First-principles data

crystal & symmetry & case & theory & remark & result & experiment \\
\hline
Y2Fe2In & Cmmm & -1.6% biaxial strain in the (010) plane & optPBE-vdW & - & density of states within about 0.2 eV of the Fermi energy 0.999 states/eV per atom; total energy per atom referenced to zero strain 4.950 meV atom⁻¹; average in-plane stress (tensile positive) -2.279 GPa & - \\
Ta2MoFe & Fm-3m & - & rSCAN & - & density of states within about 0.2 eV of the Fermi energy 0.330 states/eV per atom; ⟨v_F⟩ 3.889 10⁵ m/s & - \\
Hf3C2 & P-3m1 & - & r2SCAN & - & density of states within about 0.2 eV of the Fermi energy 0.516 states/eV per atom; Voigt–Reuss–Hill shear modulus 50.20 GPa; modulus of elasticity (Hill average) 137.0 GPa; elastic stiffness constant C11 363.1 GPa; elastic stiffness constant C12 111.0 GPa; elastic stiffness constant C13 71.43 GPa & - \\
hexagonal CS2 & No. 194 & - & LDA & - & density of states within about 0.2 eV of the Fermi energy 0.539 states/eV per atom; ΔE (vs. Cmce phase) 1157 meV atom⁻¹ & - \\
orthorhombic Ti4MoSi3 & No. 65 & at 2 GPa & PBEsol & - & density of states within about 0.2 eV of the Fermi energy 0.883 states/eV per atom & - \\
ZnGaSnBi3 & Imm2 & on the lattice of ZnGaSnSb3 & HSE06 & - & density of states within about 0.2 eV of the Fermi energy 0.043 states/eV per atom & - \\
Sn4C2TeSe & P-6m2 & at 9 GPa & LDA & doubtful & density of states within about 0.2 eV of the Fermi energy 0.371 states/eV per atom & - \\
hcp Gd & No. 194 & - & LDA & - & density of states within about 0.2 eV of the Fermi energy 2.561 states/eV per atom; ⟨v_F⟩ 1.902 10⁵ m/s; spin polarisation near the Fermi level -29.81 %; largest atomic spin magnetic moment 7.070 μ_B & ordered moment 6.44 μB (single crystal, for Gd, local 4f moment by spin density integration, below saturation at unstated measurement temperature, excludes conduction electron polarization, polarized neutron diffraction) \\
trigonal ZrWSe2Te2 & No. 164 & - & r2SCAN & - & density of states within about 0.2 eV of the Fermi energy 0.437 states/eV per atom & - \\
TiB & Pnma & +2.4% biaxial strain in the (010) plane & mBEEF & - & density of states within about 0.2 eV of the Fermi energy 0.497 states/eV per atom & - \\
monoclinic SnReSe4 & No. 12 & - & PBEsol & - & density of states within about 0.2 eV of the Fermi energy 0.672 states/eV per atom; spin polarisation near the Fermi level 36.98 %; largest atomic spin magnetic moment 1.212 μ_B & - \\
tetragonal Mg3Y4Ag & No. 123 & on the lattice of Mg3La4Ag & v2-sregTM & - & density of states within about 0.2 eV of the Fermi energy 1.127 states/eV per atom & - \\